InGaZnO$_{4}$ (P2/m, no. 10), Al substituting for Ga paired with a vacant Zn site, Ga and Zn ordered in rows, charge -1, spin 1/2, about C1 symmetry, nucleus: Ga with 5 O at 1.87 to 2.15 Å, 1.9 Å from the atom with the most spin by r2SCAN on HSE06 geometries (remark: this charge is never the stable one) => ⁶⁹Ga quadrupole coupling constant -9.87 MHz, integrated spin magnetization in the atom's Voronoi volume -0.009 electrons
dimerized Si$_{0.5}$Ge$_{0.5}$(100) (2×1) with one H adsorbed on every dimer atom, recoil ejection of GeH from the surface, kick along the outward normal to the group GeH as a whole, which has 1 Ge-Ge and 2 Ge-Si bonds to the surface and whose Ge lies 1.46 Å below the highest atom, 1.22 nm² cell at 0 K, one trajectory after a recoil of 9.53 eV by r2SCAN molecular dynamics => largest substrate-atom displacement u$_{max}$ at the instant the emitted GeH gets clear 0.96 angstrom
non-crystalline In–Ga–Zn oxide with [In]:[Ga]:[Zn] = 1:1:2, Zn atom (bonded to 4 O at 1.90 to 2.11 Å), melt-quench model no. 1, without defects by r²SCAN (remark: such values missed their lab check; a learned potential made the glass) => zinc-67 quadrupolar coupling C_Q -23.9 MHz, quadrupole asymmetry parameter η 0.66
Si, substitutional N dopant paired with a substitutional Zn dopant, charge 0, spin 1/2, about Cs symmetry, nucleus: Si with 3 Si at 2.32 to 2.36 Å and 1 Zn at 2.48 Å, with the most spin, mean of 2 alike by r2SCAN on HSE06 geometries (remark: the isotropic part lacks core polarization) => isotropic HFCC of ²⁹Si -72.2 MHz, b(²⁹Si) (A∥ = a + 2b) -19.0 MHz